Simulation summary

PBE run on HfO₄Sn [P-42₁m] finished: E_form = -2.54 eV/atom
r2SCAN run on C₅Ta₄Zr [R-3m], neutral C vacancy defect (VC) (site 3 of 3), periodic cell with 40 atoms finished: mean radial shift ⟨Δr⟩ of the defect's first neighbours (negative if inward) = 0.042 Å, largest atomic shift in the host crystal = 0.044 Å
PBE+D3(BJ) run on 2H-S₂Ta, S-site Se (SeS), substitution level 1/16 (remark: doubtful) finished: density of electronic states g(E) within roughly 0.4 eV on either side of the Fermi level = 0.603 states/eV per atom
PBE run on HLiS [Pcca], neutral H vacancy defect (VH) (site 2 of 2), periodic cell with 48 atoms finished: mean radial shift ⟨Δr⟩ of the defect's first neighbours (negative if inward) = 0.168 Å, largest atomic shift in the host crystal = 0.168 Å
HSE06@PBE run on rutile-type O₂Zr(001) surface, 6.5-Å-thick slab finished: calculated energy band gap = 5.93 eV; vs measured: bulk O2Zr (phase not stated): band gap = 5.8 eV
PBE run on AlN₄Sc₃ [C2/m], neutral Sc vacancy defect (VSc) (site 2 of 2), periodic cell with 32 atoms (remark: doubtful) finished: cell spin magnetic moment = 0.197 μ_B, maximum local spin moment = 0.087 μ_B
PBE run on BaCaO₆Ti₂ [Amm2], neutral O vacancy defect (VO) (3-fold site), 30-atom supercell, referenced to the pure elements finished: E_f = 5.00 eV
PBE run on SbVC2 [R3m], sheet, 1 layer (remark: doubtful: it includes the strain energy of another functional's geometry) finished: E_form = 0.71 eV/atom
RPBE run on BaFe2PAs [I4mm], (100) surface, 7.8 Å film (remark: doubtful) finished: density of electronic states g(E) within roughly 0.2 eV on either side of the Fermi level = 1.450 states/eV per atom
PBEsol run on HfN₄SiZr [I2₁2₁2₁] finished: ρ_calc = 6.821 g cm⁻³, mean nearest-neighbour distance = 1.844 Å, lattice parameter a = 6.594 Å, lattice parameter b = 7.209 Å, unit-cell parameter c = 7.249 Å, average distance d_avg from Zr to the 4 nearest atoms = 2.117 Å
PBEsol run on Pb4SeTe3 [P4/mmm], Sb substituting for Te (site 2 of 2), 8.33% Sb finished: calculated electronic gap between occupied and empty levels = 0.000 eV
LDA run on AuSn₂(001) surface [I4/mmm], 12.9-Å-thick slab finished: workfunction = 4.56 eV
r2SCAN+D3(BJ) run on InTe [P-6m2] finished: E_form = -0.45 eV/atom; vs measured: InTe (I4/mcm): formation enthalpy = -17.2 kcal/mol (298 K)
SevenNet-0 (machine-learned potential) run on Zn4Se3S [Cm] finished: volume per atom = 22.8 Å3/atom
r2SCAN run on GaN₅Sc₄ [R-3m], neutral Ga vacancy defect (VGa), 40-atom supercell, referenced to the pure elements (remark: doubtful: it includes the strain energy of another functional's geometry) finished: E_f = 6.32 eV
PBEsol+D3(BJ) run on BiSbSe2Te [R3m] (remark: doubtful: the gap is so narrow that the bands may be inverted) finished: orientationally averaged effective hole mass (harmonic average) = 0.067 m0